DFT results

Formula, Symmetry, Functional, Remark, NaGaS2–LiGaS2 mixing energy (I-42d endmembers as reference) [meV per atom]
tetragonal Ga4LiNa3S8, P-4, LDA, doubtful: it includes the strain energy of another functional's geometry, 12.75